Calculated properties

When P63mc BeO(0001)B on R-3m Ba3P2O8(0001), fit 2 is calculated with r2SCAN+rVV10, the work of separation (WoS) is 1.52 J m-2, the minimum atom–atom distance between film and substrate is 1.62 Å and the interface dipole is 2.01 eV.

When Sb(0001) on Ta2O5(111) (B-type pentoxide structure) is calculated with r2SCAN+rVV10 with HSE06 band edges, the Schottky barrier Φn is 1.47 eV.

When orthorhombic NbB(010) on top of hexagonal AlN(10-10) is calculated with r2SCAN+rVV10 with HSE06 band edges (remark: this method failed a lab check: a barrier's change between two metals on one substrate), the Schottky barrier Φn is 2.05 eV and the Schottky barrier Φp is 3.59 eV.

When the junction between ZnCdSe (18.75% Zn) and ZnMgSe (18.75% Zn) on Zn0.375Cd0.625Se(001) is calculated with HSE06+SOC, the electron barrier from Zn0.1875Cd0.8125Se into Zn0.1875Mg0.8125Se is 1.04 eV, the hole barrier from Zn0.1875Cd0.8125Se into Zn0.1875Mg0.8125Se is 0.653 eV, the computed band gap Eg of Zn0.1875Cd0.8125Se is 1.47 eV and the computed band gap Eg of Zn0.1875Mg0.8125Se is 3.16 eV.

When a film of Ag(111) on HfSiO4(100) is calculated with r2SCAN+rVV10 with HSE06 band edges, the Schottky barrier Φn is 2.48 eV.

When Sr on ZnS(110) is calculated with r2SCAN with HSE06 band edges (remark: this method failed a lab check: a barrier's change between two contacts on one III–V crystal; this method failed a lab check: a barrier's change between two nitrides or other such compounds on Si or Ge), the Schottky barrier Φn is 0.694 eV and the Schottky barrier Φp is 2.66 eV.

We ran r2SCAN+rVV10 with HSE06 band edges on cubic NdPt2(100) on top of cubic CdS(100) (remark: this method failed a lab check: a barrier's change between two metals on one substrate; 4f levels left out) and found that its Schottky barrier Φn is -0.150 eV and its Schottky barrier Φp is 2.26 eV.

We ran r2SCAN on pyrochlore yttrium digermanate and found that its bulk modulus B is 216 GPa.

When P42/mnm MgF2(110) on Pm-3m RbCaF3(100) is calculated with r2SCAN+rVV10, the work of separation (WoS) is 1.04 J m-2, the minimum atom–atom distance between film and substrate is 1.97 Å and the interface dipole is 2.45 eV.

When F-43m ZnSe(110) on Pa-3 MgTe2(110) is calculated with r2SCAN+rVV10, the work of separation (WoS) is 0.479 J m-2, the minimum atom–atom distance between film and substrate is 2.63 Å and the interface dipole is 0.320 eV.

We ran r2SCAN on PaYC3 in #123 and found that its formation energy from the elements is -0.4 eV/atom.

When cubic NiAl(110) on tetragonal GeO2(110) is calculated with r2SCAN+rVV10, the minimum atom–atom distance between film and substrate is 1.84 Å and the interface dipole is -1.24 eV.